| Crystal | Space group | System | expt. | Functional | Remark | Result |
|---|---|---|---|---|---|---|
| LaCoInGaBi | Pmm2, No. 25 | superlattice with a 2 + 2 repeat | - | PET-OMat-S (machine-learned potential) | - | Voigt–Reuss–Hill shear modulus 25.30 GPa; VRH-averaged elastic modulus E 66.57 GPa; Poisson's ratio (Voigt–Reuss–Hill average) 0.316; longitudinal acoustic velocity (polycrystalline average) 3.441 km/s; aggregate shear-wave velocity VS 1.786 km/s; Debye temperature from elastic wave velocities 204.2 K |
| Y2InGaC2O2 | P3m1, No. 156 | superlattice with a 2 + 2 repeat | - | r²SCAN | - | calculated electronic band gap 1.57 eV |
| Sc4Ir2CoNi | R-3m, No. 166 | superlattice with a 1 + 1 repeat | - | PBEsol | - | density 9.051 g/cm^3; average nearest-neighbor distance 2.717 Å; length of lattice vector a 4.456 Å; c lattice constant 21.82 Å; average nearest-neighbor distance around Co (CN = 8) 2.721 Å; average nearest-neighbor distance around Ni (CN = 8) 2.736 Å |
| ordered ZnSe0.5S0.5 | P-4m2, No. 115 | superlattice with a 2 + 2 repeat | - | HSE06 | - | density 4.665 g/cm^3; average nearest-neighbor distance 2.399 Å; length of lattice vector a 3.936 Å; c lattice constant 11.11 Å; average nearest-neighbor distance around S (CN = 4) 2.368 Å; average nearest-neighbor distance around Se (CN = 4) 2.451 Å |
| CoNiCuAl3 | Pmmm | 1 + 1 superlattice | - | SOGGA | - | electronic density of states near the Fermi level (within about 0.4 eV) 0.438 states/eV per atom; degree of spin polarisation around EF -3.55 %; maximum site-projected spin moment 0.294 μB |
| CdPbZr6 | P4/nmm, No. 129 | superlattice with a 2 + 2 repeat | - | PET-MAD-S 1.6 (machine-learned potential) | - | E_form -0.16 eV per atom |
| MnFe | Cmcm, No. 63 | - | - | MACE-MPA-0 (machine-learned potential) | - | mean atomic volume 10.5 Å^3/atom |
| Zn2SnGeAs4 | I-4, No. 82 | superlattice with a 1 + 1 repeat | - | r²SCAN | doubtful: a label or description may not fit the structure that was computed | mean atomic volume 23.9 Å^3/atom |
| Ti2Tc2NiPdAl2 | P-4m2, No. 115 | superlattice with a 1 + 1 repeat | - | mBEEF | doubtful: the average over energy may be far from the value at the Fermi level itself, and can even change the other way | electronic density of states near the Fermi level (within about 0.4 eV) 0.254 states/eV per atom |
| Fe3Ir | P63/mmc, No. 194 | - | - | WC | - | electronic density of states near the Fermi level (within about 0.4 eV) 1.290 states/eV per atom |
| Sr2CdNBi | P4/mmm, No. 123 | - | - | r²SCAN | - | density 6.622 g/cm^3; average nearest-neighbor distance 2.667 Å; length of lattice vector a 5.323 Å; c lattice constant 4.519 Å; average nearest-neighbor distance around Cd (CN = 2) 2.260 Å |
| Mn2SSe2 | - | 2D form | - | r²SCAN | doubtful: it includes the strain energy of another functional's geometry | E_form -0.79 eV per atom |
| Li2CaPH | Cmcm, No. 63 | - | - | PBEsol | - | mean atomic volume 14.5 Å^3/atom |
| TaTiSi | P4/nbm, No. 125 | superlattice with a 2 + 2 repeat | - | r²SCAN | - | E_form -0.69 eV per atom |
| Co4NiAg | Amm2, No. 38 | - | - | r²SCAN | - | magnetic moment 1.36 μB/atom |
| HfBi2 | P4/nmm, No. 129 | - | - | r²SCAN | - | mean atomic volume 27.1 Å^3/atom |
| NbFeCo4 | F-43m, No. 216 | - | - | PBEsol+DMFT | - | largest persistent d-electron local moment in the paramagnet 2.380 μB; max. d-shell μ_inst 2.656 μB |
| Lu2SbBi | R-3m | - | - | r²SCAN | - | E_form -1.07 eV per atom |
| orthorhombic SiS2 | - | - | - | G0W0+BSE | - | binding energy of the first direct exciton 1.295 eV; index of refraction at 589 nm (excitons included) 2.022 |
| Hf2Zr2FeCoNi2 | Amm2 | 1 + 1 superlattice | - | optB86b-vdW | - | electronic density of states near the Fermi level (within about 0.4 eV) 0.861 states/eV per atom |
| Ti2MgZnGa2 | P-3m1, No. 164 | superlattice with a 2 + 2 repeat | - | r2SCAN+D3(BJ)-ATM | - | E_form -0.29 eV per atom |
| ordered Ta0.5Nb0.5V2 | F-43m, No. 216 | - | - | OFR2 | - | electronic density of states near the Fermi level (within about 0.4 eV) 1.355 states/eV per atom |
| Cu3In | Pmmn, No. 59 | - | - | PBEsol | - | mean atomic volume 13.6 Å^3/atom |
| Ta2Mo2CoIrRh2 | Pmmm, No. 47 | superlattice with a 2 + 2 repeat | - | r2SCAN+rVV10 | - | electronic density of states near the Fermi level (within about 0.4 eV) 0.782 states/eV per atom |
| CsKTl2Pb2 | P4mm, No. 99 | - | - | OFR2 | doubtful: it includes the strain energy of another functional's geometry | E_form -0.17 eV per atom |
| TiTaV2Ge2 | P4mm, No. 99 | - | - | PET-OMat-S (machine-learned potential) | - | bulk modulus B0 169 GPa |
| LiPd2 | Fd-3m, No. 227 | - | - | r²SCAN | - | length of lattice vector a 7.345 Å; density 7.368 g/cm^3; average nearest-neighbor distance 2.746 Å; average nearest-neighbor distance around Pd (CN = 6) 2.597 Å |
| AlSb | P63/mmc, No. 194 | - | AlSb (zincblende, F-43m): formation enthalpy -50.2 kJ/mol (300 K) | PET-OMAD-S (machine-learned potential) | - | E_form 0.02 eV per atom |
| VPdIr4 | C2/m, No. 12 | - | - | r²SCAN | - | mean atomic volume 14.1 Å^3/atom |
| PdAl2 | Fm-3m, No. 225 | - | - | MACE-MPA-0 (machine-learned potential) | - | E_form -0.62 eV per atom |
| Zn2Cd2S2SeTe | C2, No. 5 | superlattice with a 1 + 1 repeat | - | Stillinger-Weber (force field) | - | bulk modulus B0 66 GPa |
| BaSrCu6Si2 | P-4m2 | 1 + 1 superlattice | - | SevenNet-0 (machine-learned potential) | - | bulk modulus B0 61 GPa |